gas-phase negative ion formation via e⁻ + TaCl$_5$(OH$_2$) → TaCl$_4$(OH$_2$) + Cl⁻; r2SCAN-D4//ωB97X-D3(BJ) (remark: not checked against measurements); thermodynamic threshold energy at 0 K 0.29 eV
gas-phase dissociative electron attachment e⁻ + nPrCOOH → CH3CH2CH2CO + OH⁻, parent molecule: butyric acid; r2SCAN-D4//ωB97X-D3(BJ) (remark: not checked against measurements); thermodynamic threshold energy at 0 K 2.91 eV
gas-phase dissociative ionization e⁻ + Co(allyl)(CO)3 → Co(CO)3⁺ + allyl + 2 e⁻; r2SCAN-D4//ωB97X-D3(BJ) (remark: not checked against measurements; the double hybrid and the other functionals disagree); thermodynamic threshold energy at 0 K 10.21 eV
electron-induced heterolysis of gas-phase Ru(NH$_3$) into the Ru anion and the NH$_3$ cation; B2GP-PLYP-D3(BJ)//ωB97X-D3(BJ) (remark: not checked against measurements; a ground state's spin is unsure; an atom's spin-orbit lowering may be too small); thermodynamic threshold energy at 0 K 9.58 eV
the gas-phase dissociative electron attachment e⁻ + SnCl2(NCMe) → SnCl(NCMe) + Cl⁻, NCMe: acetonitrile; PBE0-D3(BJ)//ωB97X-D3(BJ) (remark: not checked against measurements); thermodynamic threshold energy at 0 K 0.51 eV
gas-phase ion-pair formation e⁻ + GeMe2(NH2)2 → GeMe2(NH2)⁺ + NH2⁻ + e⁻; r2SCAN-D4//ωB97X-D3(BJ) (remark: not checked against measurements); thermodynamic threshold energy at 0 K 8.97 eV
gas-phase negative ion formation via e⁻ + BrNO → NBr + O⁻; CCSD(T)//ωB97X-D3(BJ) (remark: not checked against measurements); thermodynamic threshold energy at 0 K 4.03 eV
gas-phase ion-pair formation e⁻ + Ir(allyl)(CO)3 → Ir(CO)3⁻ + allyl⁺ + e⁻; r2SCAN-D4//ωB97X-D3(BJ) (remark: not checked against measurements); thermodynamic threshold energy at 0 K 8.21 eV
dipolar dissociation (DD) channel e⁻ + SiH$_3$(NC$_4$H$_8$) → H⁻ + [SiH$_2$(NC$_4$H$_8$)]⁺ + e⁻ (gas phase), ligand: pyrrolidino; ωB97M-V//ωB97X-D3(BJ) (remark: not checked against measurements); thermodynamic threshold energy at 0 K 9.09 eV
the gas-phase ion-pair formation e⁻ + Ti(NH2)(NMe2)2 → Ti(NMe2)2⁺ + NH2⁻ + e⁻; B2GP-PLYP-D3(BJ)//ωB97X-D3(BJ) (remark: not checked against measurements); thermodynamic threshold energy at 0 K 9.15 eV
the gas-phase dissociative ionization e⁻ + MoClBr3 → MoBr3 + Cl⁺ + 2 e⁻; PBE0-D3(BJ)//ωB97X-D3(BJ) (remark: not checked against measurements); thermodynamic threshold energy at 0 K 16.44 eV
gas-phase dissociative ionization e⁻ + HMe-amd → CH3NCCH3⁺ + NHMe + 2 e⁻, parent molecule: N,N'-dimethylacetamidine; CCSD(T)//ωB97X-D3(BJ); thermodynamic threshold energy at 0 K 9.47 eV
gas-phase dissociative electron attachment e⁻ + (COF)2 → FCO⁻ (much stretched) + FCO, parent molecule: oxalyl fluoride; ωB97M-V//ωB97X-D3(BJ) (remark: not checked against measurements); thermodynamic threshold energy at 0 K 1.31 eV
gas-phase ion-pair formation e⁻ + SiMe(NH2)3 → Si(NH2)3⁺ + CH3⁻ + e⁻; B2GP-PLYP-D3(BJ)//ωB97X-D3(BJ) (remark: not checked against measurements); thermodynamic threshold energy at 0 K 9.28 eV
dipolar dissociation (DD) channel e⁻ + ZrFCl$_2$ → Cl⁻ + [ZrFCl]⁺ + e⁻ (gas phase); B2GP-PLYP-D3(BJ)//ωB97X-D3(BJ) (remark: not checked against measurements); thermodynamic threshold energy at 0 K 9.07 eV
dipolar dissociation (DD) channel e⁻ + CF$_3$CH$_2$CHF$_2$ → F⁻ + [CF$_3$CH$_2$CHF]⁺ + e⁻ (gas phase), parent molecule: 1,1,1,3,3-pentafluoropropane; B2GP-PLYP-D3(BJ)//ωB97X-D3(BJ) (remark: not checked against measurements); thermodynamic threshold energy at 0 K 10.14 eV